DFT results

HSE03 run on O3-lithium chromite, +0.8% [0001] uniaxial strain (remark: not the ground state) finished: computed energy band gap = 3.81 eV
r2SCAN+SOC run on Ge5 In7 (Pmm2) finished: computed energy band gap = 0.00 eV
MS2 run on C2 Si1 Ta1 (Pmm2) finished: computed energy band gap = 0.00 eV
HSEsol run on Zr5NbC5 (C2/m), +0.75% uniaxial strain along [001] finished: computed energy band gap = 0.00 eV
HSE06 hybrid DFT run on ordered Mg0.625Hg0.375 (Cmmm) finished: computed energy band gap = 0.00 eV [lab value: Mg0.625Hg0.375 (hP16 (Mn5Si3 type), P63/mcm): band gap 0 eV (a metal, no gap)]
HSE12s run on ordered Sr0.5Ca1.5RhAgN (Fmmm) finished: computed energy band gap = 0.00 eV
HSE06 hybrid DFT run on As3 Ga2 K2 (P21/c), +2.25% [100] uniaxial strain finished: computed energy band gap = 1.73 eV
r2SCAN meta-GGA run on Cs2KMoF6 (Fm-3m) finished: computed energy band gap = 3.04 eV
DFT-LDA run on As1 Ba2 Bi1 Ca2 S1 (I4mm) finished: computed energy band gap = 0.43 eV
HSE06+D3(BJ) run on F6 N1 Nb1 O2 (C2/m), pressure: 1 GPa finished: computed energy band gap = 6.00 eV
HSE06 hybrid DFT run on F1 O2 Pd1 (C2221), under biaxial strain of +3% in the (010) plane finished: computed energy band gap = 0.00 eV
DFT (PBEsol) run on hanawaltite (Hg7O3Cl2), under biaxial strain of +2% in the (001) plane finished: computed energy band gap = 0.92 eV
WC run on Cs2 Cu1 I6 Ir1 (Fm-3m) finished: computed energy band gap = 0.00 eV
HSE06 hybrid DFT run on Ca1 Nb2 S6 (C2/m), uniaxial strain ∥ [100]: -3%, transverse dimensions constant finished: computed energy band gap = 1.58 eV
MS0 run on N2 O1 Zr2 (Cmc21), lattice fixed to that of Ti2N2O finished: computed energy band gap = 1.09 eV
HSE06 hybrid DFT run on Zr2Hf2S7Se (Cm), at 8 GPa finished: computed energy band gap = 0.60 eV